Computed values

A Zn atom (bonded to 4 O at 1.90 to 2.00 Å) in InGaZnO4 (amorphous, low density, 4.75 g/cm³) (quenched structure 3, no defects) was studied in HSE06 on r²SCAN geometries (remark: such values missed their lab check; a learned potential made the glass), where its ⁶⁷Zn quadrupole coupling C_Q (eQV_zz/h) equals 27.0 MHz.